Crystal, Symmetry, System, Method, Theoretical band gap Eg [eV]
Sn2PtS6, C2/m, P = 6 GPa, HISS, 1.86